Simulation summary

According to vdW-DF2, an isolated sheet of monoclinic TaWS<sub>3</sub>Se [Pm] (layer count 2) has a D(E) averaged from about 0.2 eV below to about 0.2 eV above E<sub>F</sub> of 0.431 states/eV per atom.
According to PBEsol, the (010) surface of K2Li2HfSe4 [C2/m] (8.0 Å film) has a surface energy of 0.44 J m⁻².